Relaxed structures from a DFT study of NO adsorbed on Si-terminated HfSi(210) (axes b < c < a)

They can include metastable forms and reference structures, such as a clean host or a free molecule. Learned potentials proposed many of the starting structures, and made any amorphous part.

A slab (Hf24NOSi24), relaxed in rev-vdW-DF2 with the first 20 atoms held:
50
Lattice="11.48 0 0 -4.7718 9.3161 0 0 0 20" pbc="T T F"
Si 0.788 1.233 6
Si 4.815 4.577 6
Si -1.598 5.891 6
Si 2.429 9.235 6
Hf 9.566 1.217 6.156
Hf 3.223 2.393 6.156
Hf 7.18 5.875 6.156
Hf 0.837 7.051 6.156
Hf 6.514 2.595 6.669
Hf 0.172 3.771 6.669
Hf 4.129 7.253 6.669
Hf -2.214 8.428 6.669
Si 4.923 0.411 6.825
Si 8.95 3.754 6.825
Si 2.537 5.069 6.825
Si 6.564 8.412 6.825
Si 2.329 3.303 8.543
Si 7.395 4.618 8.543
Si -0.057 7.961 8.543
Si 5.009 9.276 8.543
Hf 2.307 9.286 8.74
Hf 0.743 1.105 8.75
Hf 4.688 4.612 8.75
Hf -1.647 5.77 8.766
Hf 4.03 1.339 9.239
Hf 1.645 5.994 9.232
Hf 9.172 2.489 9.255
Hf 6.798 7.133 9.251
Si 4.07 7.183 9.341
Si 6.452 2.533 9.383
Si 0.074 3.761 9.354
Si -2.309 8.418 9.352
Hf 2.266 3.349 11.176
Hf 7.345 4.561 11.183
Si 2.544 7.922 11.23
Hf -0.162 7.999 11.18
Si -0.115 2.106 11.288
Hf 4.955 9.201 11.276
Si 4.953 3.322 11.363
Si -2.542 6.748 11.366
Hf 1.593 0.103 11.625
Hf -0.748 4.805 11.629
Hf 4.373 5.906 11.613
Hf 6.777 1.227 11.791
Si 3.98 1.193 12.069
Si 9.097 2.763 12.106
Si 1.638 5.851 12.064
Si 6.658 7.213 12.075
N 8.808 1.098 12.78
O 7.637 1.039 13.608

A slab (Hf24NOSi24), relaxed in rev-vdW-DF2 with the first 20 atoms held:
50
Lattice="11.48 0 0 -4.7718 9.3161 0 0 0 20" pbc="T T F"
Si 0.788 1.233 6
Si 4.815 4.577 6
Si -1.598 5.891 6
Si 2.429 9.235 6
Hf 9.566 1.217 6.156
Hf 3.223 2.393 6.156
Hf 7.18 5.875 6.156
Hf 0.837 7.051 6.156
Hf 6.514 2.595 6.669
Hf 0.172 3.771 6.669
Hf 4.129 7.253 6.669
Hf -2.214 8.428 6.669
Si 4.923 0.411 6.825
Si 8.95 3.754 6.825
Si 2.537 5.069 6.825
Si 6.564 8.412 6.825
Si 2.329 3.303 8.543
Si 7.395 4.618 8.543
Si -0.057 7.961 8.543
Si 5.009 9.276 8.543
Hf 0.741 1.102 8.746
Hf 4.685 4.61 8.746
Hf -1.635 5.765 8.765
Hf 2.299 9.263 8.767
Hf 4.03 1.345 9.219
Hf 1.651 5.994 9.245
Hf 6.796 7.143 9.244
Si 6.467 2.517 9.346
Hf 9.186 2.485 9.25
Si -2.309 8.42 9.341
Si 0.086 3.757 9.351
Si 4.079 7.191 9.383
Si 5.014 3.279 11.231
Hf 7.419 4.527 11.183
Hf -0.151 8.059 11.19
Hf 5.009 9.191 11.189
Si -0.125 2.09 11.328
Hf 2.282 3.422 11.253
Si -2.521 6.76 11.341
Si 2.586 8 11.323
Hf 1.619 0.104 11.622
Hf 6.753 1.243 11.633
Hf -0.853 4.725 11.608
Hf 4.389 5.867 11.783
Si 4.011 1.225 12.059
Si 9.047 2.521 12.073
Si 1.41 6.009 12.096
Si 6.701 7.221 12.059
N 2.631 4.892 12.808
O 3.704 5.366 13.619

A slab (Hf24NOSi24), relaxed in rev-vdW-DF2 with the first 20 atoms held:
50
Lattice="11.48 0 0 -4.7718 9.3161 0 0 0 20" pbc="T T F"
Si 0.788 1.233 6
Si 4.815 4.577 6
Si -1.598 5.891 6
Si 2.429 9.235 6
Hf 9.566 1.217 6.156
Hf 3.223 2.393 6.156
Hf 7.18 5.875 6.156
Hf 0.837 7.051 6.156
Hf 6.514 2.595 6.669
Hf 0.172 3.771 6.669
Hf 4.129 7.253 6.669
Hf -2.214 8.428 6.669
Si 4.923 0.411 6.825
Si 8.95 3.754 6.825
Si 2.537 5.069 6.825
Si 6.564 8.412 6.825
Si 2.329 3.303 8.543
Si 7.395 4.618 8.543
Si -0.057 7.961 8.543
Si 5.009 9.276 8.543
Hf 4.686 4.61 8.745
Hf 2.307 9.292 8.747
Hf 0.741 1.098 8.752
Hf -1.644 5.764 8.764
Hf 4.021 1.334 9.239
Hf 1.646 5.991 9.236
Hf 6.796 7.139 9.242
Hf 9.165 2.497 9.264
Si 4.071 7.172 9.341
Si 6.44 2.534 9.365
Si 0.074 3.758 9.353
Si -2.311 8.416 9.351
Hf 2.261 3.341 11.177
Hf 7.351 4.556 11.167
Si 2.525 7.919 11.235
Hf -0.159 8.001 11.18
Si -0.131 2.109 11.271
Si 4.95 3.32 11.352
Si -2.527 6.743 11.351
Hf 4.963 9.177 11.386
Hf 1.599 0.099 11.627
Hf -0.76 4.788 11.637
Hf 4.368 5.901 11.615
Hf 6.774 1.233 11.675
Si 3.991 1.187 12.076
Si 9.069 2.781 12.144
Si 1.632 5.836 12.062
Si 6.689 7.161 12.057
N 8.555 1.17 12.808
O 9.45 0.26 13.393

A slab (Hf24NOSi24), relaxed in rev-vdW-DF2 with the first 20 atoms held:
50
Lattice="11.48 0 0 -4.7718 9.3161 0 0 0 20" pbc="T T F"
Si 0.788 1.233 6
Si 4.815 4.577 6
Si -1.598 5.891 6
Si 2.429 9.235 6
Hf 9.566 1.217 6.156
Hf 3.223 2.393 6.156
Hf 7.18 5.875 6.156
Hf 0.837 7.051 6.156
Hf 6.514 2.595 6.669
Hf 0.172 3.771 6.669
Hf 4.129 7.253 6.669
Hf -2.214 8.428 6.669
Si 4.923 0.411 6.825
Si 8.95 3.754 6.825
Si 2.537 5.069 6.825
Si 6.564 8.412 6.825
Si 2.329 3.303 8.543
Si 7.395 4.618 8.543
Si -0.057 7.961 8.543
Si 5.009 9.276 8.543
Hf -1.645 5.761 8.746
Hf 2.299 9.269 8.745
Hf 0.75 1.107 8.765
Hf 4.684 4.606 8.767
Hf 4.037 1.336 9.244
Hf 9.181 2.484 9.244
Hf 1.644 6.003 9.219
Si 0.076 3.762 9.341
Hf 6.8 7.144 9.251
Si 4.081 7.175 9.346
Si 6.464 2.534 9.383
Si -2.3 8.415 9.351
Hf 2.233 3.402 11.19
Hf 7.394 4.535 11.19
Si 2.626 7.938 11.231
Hf 5.032 9.185 11.184
Si -0.136 2.102 11.342
Si 4.972 3.343 11.323
Si -2.512 6.748 11.328
Hf -0.105 8.079 11.252
Hf 1.532 0.068 11.607
Hf -0.767 4.762 11.622
Hf 4.366 5.902 11.634
Hf 6.772 1.209 11.784
Si 3.797 1.353 12.094
Si 9.086 2.564 12.059
Si 1.625 5.883 12.059
Si 6.66 7.18 12.074
N 5.014 0.232 12.806
O 6.085 0.703 13.619
